Computed values

| compound | space group | system | method | remark | result |
|---|---|---|---|---|---|
| sapphire (aluminum(III) oxide) | - | carbon–yttrium complex (C_O–Y_Al), charge +3, spin 1/2, about C1 symmetry, nucleus: O with 3 Al at 1.81 to 1.92 Å and 1 Y at 2.48 Å, 2.6 Å from the atom with the most spin | r2SCAN on HSE06 geometries | - | electric quadrupole interaction constant eQV_zz/h of O-17 2.48 MHz; N↑ − N↓ in the atom's Voronoi cell 0.024 electrons |
| MgZn3Se4 | P-43m | Y on Zn's site, an ordered alloy | HSE06 + a hydrogenic model with r2SCAN's band mass | the host's gap may be too narrow; this method missed its lab check | E(+1/0) - E_VBM 2.61 eV; E_CBM - E(+1/0) 0.03 eV |
| SnO2 in the amorphous state | - | reaction Sn-O + H2O → Sn-OH + H-O of one molecule with one Sn-O bond, at a typical 2.05 Å bond making Sn–O–Sn angles of 102° and 130°, target Sn bonded to 6 O, leaving O to 3 Sn | transition-state theory on r2SCAN+rVV10 | not checked against measurements; a learned potential made the glass; other bonds change too; includes the molecule's move from another atom, where it may react more easily; the attacked bond doesn't fully break; no tunnelling or back reaction | log10 of the attempt frequency in s⁻¹ at 25 °C, including the zero-point energy factor 13.0; log10 of the attempt frequency in s⁻¹ at 400 °C, including the zero-point energy factor 13.1; log10 of the attempt frequency in s⁻¹ at 900 °C, including the zero-point energy factor 13.2 |
| perovskite-type CaTiO3 in which strontium replaces 1 of the calcium atoms and hafnium replaces 1 of the titanium atoms in 8 formula units | - | single SQS, zero stress, space group P1, pseudocubic axes with a ≤ b ≤ c | PBEsol on r2SCAN+rVV10 geometries | not checked against measurements | average calcium Born charge along a 2.43 e; average Ca Born charge Z* parallel to b 2.44 e; average dynamical effective charge of calcium in the c direction 2.49 e; average strontium Born charge along a 2.45 e; average Sr Born charge Z* parallel to b 2.63 e; average dynamical effective charge of strontium in the c direction 2.34 e |
| lone Ru adatom at an A step (square microfacet) of Ru(0001), with Si at every third step-edge site | - | - | PBEsol | the same calculation in r2SCAN+rVV10 missed its lab check on metal adatoms; functionals disagree on its spin; the added element's arrangement is assumed | adatom binding energy at the foot of the step, relative to the free atom (negative if bound) -7.343 eV |
| hexagonal lanthanum sesquioxide | - | nitrogen–zirconium complex (N_O–Zr_La), charge -2, at a 6-fold site of O, Cs symmetry, atom: the defect's N, with 1 Zr, 5 La and 4 O as neighbours | r²SCAN | - | highest single-atom vibrational wavenumber with all other atoms frozen 493 cm-1; single-atom vibrational frequency along the axis of intermediate stiffness with all other atoms frozen 347 cm-1; single-atom vibrational frequency in the softest direction with all other atoms frozen 319 cm-1 |
| Ta3N5 in the amorphous state | - | reaction Ta-N + NH3 → Ta-NH2 + H-N of one molecule with one Ta-N bond, for the bond with the lowest-lying transition state identified | r2SCAN+rVV10 | barely checked against measurements; a learned potential made the glass; probably about 0.2 eV too low, to judge by coupled cluster on molecules; the search is unsure in glasses with a metal; the molecule may have easier ways to react; the attacked bond doesn't fully break; includes the molecule's move from another atom, where it may react more easily | barrier height from the molecule's lowest-energy configuration adjacent to the bond 0.53 eV |
| gas-phase protolysis MgCp2 + HCOOH → Mg(HCOO)Cp + CpH | - | - | ωB97X-D3(BJ) | - | molar activation entropy from infinitely separated reactants along the singlet reaction path at 1 bar and 298 K -158.4 J/(mol K); ΔZPE‡ (singlet, relative to separated reactants) -10.6 kJ mol⁻¹ |
| wurtzite AlN alloyed with Zn and Ti at 16.7% and 16.7% of the cation sites, respectively | - | (0001)-oriented film at -2% biaxial strain, single Al32Zn8Ti8N48 special quasirandom structure, lowest unconstrained polarization-switching path found for 48 formula units | HSE06 on r2SCAN+rVV10 geometries | - | computed energy gap (at the transition state) 2.5 eV |
| SiO2 (amorphous, F coverage 4.1 nm⁻²) | - | etch step (*O)2SiF2 + HF(g) + H2O(g) → (*O)SiF3 + *OH + H2O(g) (HF breaking the Si-O back bond, with H2O as the proton's relay; once the site has reacted with 1 HF), Si site, starting coordination 2 F (1.56, 1.57 Å) + 2 O (1.60, 1.60 Å), rupture of the 1.60 Å bond, lateral cell area 1.45 nm² | rev-vdW-DF2//r2SCAN+rVV10 | not checked against measurements; one patch of a glass that a learned potential made; one site of one small amorphous model; the surface is metastable, as it has a lower form | ΔE_ads of the co-adsorbed reactant pair (negative if favorable) -0.91 eV; reaction energy from separated reactants to separated products -0.63 eV; ΔE (separated reactants → adsorbed products) -1.14 eV; desorption energy E_des of the volatile product 0.51 eV |
| hydroxylated (-111) surface of monoclinic HfO2 with 2.3 terminal OH/nm² and 2.3 bridging OH/nm² | - | band of the umbrella of CH3 bonded to In (2 modes per cell) at the reacting site after the step O-H* + InMe3 → O-InMe2* + CH4, 1.3 nm² per periodic cell | rev-vdW-DF2 | such values missed their lab check in r2SCAN+rVV10; the product may have lower forms | intensity-weighted average harmonic wavenumber 1153 cm-1 |
| β-trisilicon tetranitride | - | selenium atom occupying a nitrogen lattice site, charge +2, spin 1/2, on the N site with 3 Si at a mean 1.73 Å, about C3h symmetry, nucleus: Si with 4 N at 1.72 to 1.74 Å, 4.4 Å from the atom with the most spin, mean of 6 alike | DD-PBE0 on HSE06 geometries | the isotropic part lacks core polarization | A_iso(²⁹Si) 0.49 MHz; b(²⁹Si) (A∥ = a + 2b) -0.13 MHz |
| amorphous Ga-Zn oxide (Ga:Zn = 5:1) | - | Ga atom (with a share of the trapped electrons; neighbours O at 1.92, 1.95 and 1.96 Å; nearest metal Zn at 2.43 Å; 3.13 Å from the defect) at interstitial H (charge -1; as a hydroxyl; nearest metals Ga at 2.3 Å, Ga at 2.4 Å, Ga at 2.6 Å, Zn at 2.7 Å and Ga at 3.1 Å) | HSE06 on r2SCAN geometries | such values missed their lab check; a learned potential made the glass; metals trap two of the electrons | C_Q (e²qQ/h) of ⁷¹Ga -22.8 MHz; asymmetry parameter of the nuclear quadrupole interaction 0.24 |
| aqueous-phase reaction of OH⁻ with Si(SiH3)2(OH)-SiH3 (Si cluster model) that breaks the Si-Si bond | - | 2 additional explicit water molecules, 1 M etchant, associative mechanism | DLPNO-CCSD(T)/CBS//B3LYP-D4 plus ωB97M-V/SMD solvation | this method missed its lab check | Gibbs free energy of the product complex relative to the separated reactants at 25 °C -103.0 kJ mol⁻¹ |
| amorphous HfO2 on amorphous In3GaZn2O8 | - | O atom (bonded to 4 Hf at 2.10 to 2.17 Å; 3.4 Å from the defect's centre; 5.7 Å into the amorphous HfO2 from the interface) at interstitial H (charge +1; 5.6 Å into the amorphous HfO2 from the interface) in a stack | HSE06 | one small model of the interface | q_IAO(O) in the ground state -0.75 e |
| bare C54-TiSi2(001) | - | O atom (in C6MoO5; bonded to C; one of 4 alike) of reacted Mo(CO)6 (split into C6MoO5 (on Si and Ti) and O (on Si and Ti)), coverage 0.64 per nm² | PBEsol ΔSCF on r2SCAN+rVV10 geometries | its lab check passed, but had no case like this; the thin slab distorts; the surface is metastable, as it has a lower form; other products may be lower | O 1s binding energy (referenced to the Fermi level, calibrated to one measured line) 532.55 eV |